Calculated properties

## gaseous As(NH2)(OtBu)2⁺, doublet, cation of: aminobis(tert-butoxy)arsine
ωB97X-D3(BJ) results
vibrational zero-point energy: 7.618 eV

## gaseous YEt2(NH2)⁻, doublet, rearranged, anion of: amidodiethylyttrium
ωB97X-D3(BJ) results
vibrational zero-point energy: 4.017 eV

## gaseous Ni(Me-amd)2⁺, doublet, cation of: bis(N,N'-dimethylacetamidinato)nickel
ωB97X-D3(BJ) results
vibrational zero-point energy: 7.205 eV

## gaseous IrCp(vtms)(CO)⁻, doublet, anion of: carbonyl(cyclopentadienyl)(vinyltrimethylsilane)iridium
ωB97X-D3(BJ) results
remark: the ion is at best metastable
vibrational zero-point energy: 6.685 eV

## gaseous AlMe2(hmds)⁺, doublet, cation of: (bis(trimethylsilyl)amido)dimethylaluminium
ωB97X-D3(BJ) results
vibrational zero-point energy: 8.206 eV

## gaseous Co(CO)2(NO)(py)⁻, doublet, in loosely held pieces, anion of: dicarbonyl(nitrosyl)(pyridine)cobalt
ωB97X-D3(BJ) results
vibrational zero-point energy: 3.064 eV

## gaseous Cu(hfac)2, name: bis(hexafluoroacetylacetonato)copper
ωB97X-D3(BJ) results
vibrational zero-point energy: 3.725 eV

## gaseous La(NH2)(NEtMe)2⁺, doublet, cation of: amidobis(ethylmethylamido)lanthanum
ωB97X-D3(BJ) results
vibrational zero-point energy: 6.599 eV

## gaseous W(CO)5(NMe3), name: pentacarbonyl(trimethylamine)tungsten
ωB97X-D3(BJ) results
vibrational zero-point energy: 4.529 eV

## gaseous Si(OMe)3(Me-amd)⁻, doublet, anion of: (N,N'-dimethylacetamidinato)trimethoxysilane
ωB97X-D3(BJ) results
remark: the ion is at best metastable
vibrational zero-point energy: 7.043 eV

## gaseous YPhCl2, name: dichloro(phenyl)yttrium
ωB97X-D3(BJ) results
vibrational zero-point energy: 2.507 eV

## gaseous AsMe2(OSiMe3), name: dimethyl(trimethylsiloxy)arsine
ωB97X-D3(BJ) results
vibrational zero-point energy: 5.185 eV

## gaseous Cu(MeCp)2⁻, singlet, anion of: bis(methylcyclopentadienyl)copper
ωB97X-D3(BJ) results
vibrational zero-point energy: 5.969 eV

## gaseous PtF(acac)⁺, doublet, cation of: (acetylacetonato)fluoroplatinum
ωB97X-D3(BJ) results
vibrational zero-point energy: 3.159 eV

## gaseous TeMePh⁺, doublet, cation of: methyl(phenyl)tellurium
ωB97X-D3(BJ) results
vibrational zero-point energy: 3.498 eV

## gaseous Ru(vtms)(CO)4⁺, doublet, cation of: tetracarbonyl(vinyltrimethylsilane)ruthenium
ωB97X-D3(BJ) results
vibrational zero-point energy: 5.223 eV

## gaseous Hf(NiPr2)(OMe)3⁺, doublet, cation of: (diisopropylamido)trimethoxohafnium
ωB97X-D3(BJ) results
vibrational zero-point energy: 8.741 eV

## gaseous V(SiH3)3⁻, quartet, rearranged, anion of: tris(silyl)vanadium
ωB97X-D3(BJ) results
vibrational zero-point energy: 1.891 eV

## gaseous YCl3(NCMe)⁻, doublet, rearranged, anion of: (acetonitrile)trichloroyttrium
ωB97X-D3(BJ) results
vibrational zero-point energy: 1.324 eV

## gaseous GeCl3(hfac)⁺, doublet, cation of: trichloro(hexafluoroacetylacetonato)germane
ωB97X-D3(BJ) results
vibrational zero-point energy: 1.922 eV

## gaseous Ni(CO)3(PMe3)⁻, doublet, in loosely held pieces, anion of: tricarbonyl(trimethylphosphine)nickel
ωB97X-D3(BJ) results
remark: the ion is at best metastable
vibrational zero-point energy: 3.733 eV

## gaseous Co(acac)(C4H6), name: (acetylacetonato)(butadiene)cobalt
ωB97X-D3(BJ) results
vibrational zero-point energy: 5.483 eV

## gaseous LaH(OEt)2, name: diethoxohydridolanthanum
ωB97X-D3(BJ) results
vibrational zero-point energy: 3.912 eV

## gaseous Mn(OH)(hfac)⁻, quintet, anion of: (hexafluoroacetylacetonato)(hydroxo)manganese
ωB97X-D3(BJ) results
vibrational zero-point energy: 2.102 eV

## gaseous TeH(hmds)⁺, doublet, cation of: (bis(trimethylsilyl)amido)hydridotellurium
ωB97X-D3(BJ) results
vibrational zero-point energy: 6.483 eV